Computed values

KBrI2 (P63/mmc) by r2SCAN -> ΔHf -1.0 eV atom⁻¹
Ti2PdNiZn2In2 (P-4m2) by HISS (remark: without LO-TO splitting) -> ω_max(Γ) 266 cm-1
cubic calcium zirconium hexafluoride by LDA -> volume 18 Å3/atom
hafnium monosulfide (P63/mmc, hexagonal) by RPA@r2SCAN (remark: doubtful: it includes the strain energy of another functional's geometry) -> ΔHf -1.6 eV atom⁻¹
CrPt (P4/mmm) by PBEsol (remark: not the ground state) -> electronic DOS in a window of about ±0.2 eV centered on the Fermi energy 1.055 states/eV per atom, ⟨vF⟩ 3.679 10⁵ m/s, spin polarization P close to the Fermi level 33.79 %, maximum local spin moment 0.830 Bohr magnetons [lab value: CrPt (CuAuI type, P4/mmm): ordered moment = 2.24 μB (for Cr, 300 K, atomically ordered)]
InAg2Ca (P4/mmm, tetragonal) by HSE06 -> ΔHf -0.2 eV atom⁻¹
AuCaSi3 (I4mm, tetragonal) by r2SCAN+SOC -> volume 18 Å3/atom
Al2PtIr (Cmmm, orthorhombic) by MACE-MPA-0 (machine-learned potential) -> lowest ω_opt(Γ) (< 0 if imaginary) 40.25 cm-1
PtNO2F6 (Cmmm, orthorhombic), at 1.5 GPa by rVV10 (remark: without LO-TO splitting) -> ω_max(Γ) 2315 cm-1
ScZnAlO4 (R3m), -1.2% uniaxial strain along [0001] by rigid-ion Morse (force field) -> strain energy 0.951 meV atom⁻¹, applied uniaxial stress (σ > 0 for tension) -2.336 GPa
Al2Ga3As4Sb (R3m, rhombohedral) by PBEsol (remark: without LO-TO splitting) -> ω_max(Γ) 367 cm-1
CsK3BeBi2 (R3m) by HSE06 -> volume 45 Å3/atom
MgAgKSeS (P-1, triclinic) by r2SCAN+D3(BJ) (remark: doubtful: it includes the strain energy of another functional's geometry) -> ΔHf -1.1 eV atom⁻¹
hexagonal trilithium phosphide (P63/mmc, hexagonal), at 12 GPa by r2SCAN (remark: doubtful) -> avg. NN distance rNN 2.287 Å
ordered Cd0.6Hg0.4S (R3m, rhombohedral), uniaxial [0001] strain of -2% by HSE06 -> calculated E_gap 1.1 eV
Au5Ta (C2/m, monoclinic) by rev-vdW-DF2 (remark: doubtful: it includes the strain energy of another functional's geometry) -> ΔHf 0.0 eV atom⁻¹